Simulation summary

Formula; Case; Functional; Remark; log10 of the rate coefficient in s⁻¹ for crossing the activation barrier from the adsorbed state, 25 °C; log10 of the rate coefficient in s⁻¹ for crossing the activation barrier from the adsorbed state, 250 °C; log10 of the rate coefficient in s⁻¹ for crossing the activation barrier from the adsorbed state, 600 °C
a-SiO2 with 4.1 OH/nm²; etch step (*O)2SiF2 + HF(g) → (*O)SiF3 + *OH (HF breaking the Si-O back bond), starting geometry around one Si atom: Si-F bonds of 1.58 and 1.58 Å, Si-O bonds of 1.59 and 1.61 Å, in a cell of 1.45 nm²; transition-state theory on ωB97M-V//r2SCAN+rVV10 with a CCSD(T) cluster correction; "r2SCAN+rVV10 missed its lab check on barriers; one patch of a glass that a learned potential made; one site of one small amorphous model; the surface is metastable, as it has a lower form"; -7.2; 1.1; 5.6